compound	space group	system	functional	result
rhombohedral MgNi$_4$O$_8$	R-3m, #166	temperature: 300	r2SCAN+U	four-phonon contribution to the total scattering rate of heat-carrying phonons at 300 K (BTE, r2SCAN+U) 2.8 %; thermal-conductivity-weighted median phonon mean free path Λ$_{50}$ at 300 K (Boltzmann transport, r2SCAN with Hubbard U) 97.6 nm
Li2NiO3	C2/m	-	r2SCAN+U	four-phonon contribution to the total scattering rate of heat-carrying phonons at 300 K (BTE, r2SCAN+U) 14.3 %
orthorhombic LaMoO$_3$	Pnma, #62	temperature: 300	r2SCAN+U	four-phonon contribution to the total scattering rate of heat-carrying phonons at 300 K (BTE, r2SCAN+U) 8.8 %; thermal-conductivity-weighted median phonon mean free path Λ$_{50}$ at 300 K (Boltzmann transport, r2SCAN with Hubbard U) 40.8 nm
ilmenite-type CuVO3	R-3	-	r2SCAN+U	four-phonon contribution to the total scattering rate of heat-carrying phonons at 300 K (BTE, r2SCAN+U) 19.8 %; r2SCAN+U isotope effect P = κ$_{pure}$/κ$_{nat}$ − 1 on the lattice thermal conductivity at 300 K 0.2 %